First-principles data

Compound	System	Functional	Remark	Ir 4f7/2 binding energy (referenced to the Fermi level, calibrated to one measured line) [eV]	Ir 4f7/2 binding energy shift relative to the substrate peak [eV]	Initial-state term of ΔE$_{B}$(Ir 4f7/2) relative to the substrate line [eV]	Core-hole screening contribution to the Ir 4f7/2 BE shift relative to the substrate signal [eV]
uncovered (111) face of iridium	surface Ir atom (bonded to 9 Ir, and to C of the adsorbate; 0.2 Å above the adsorbate-free surface's top heavy atom) beside the adsorbed product of the step Ni(CO)4 → Ni(CO)3* + CO*, at a coverage of 0.98/nm²	r2SCAN ΔSCF on r2SCAN+rVV10 geometries	its lab check passed, but had no case like this; the product may have lower forms	61.03	0.22	-0.11	0.33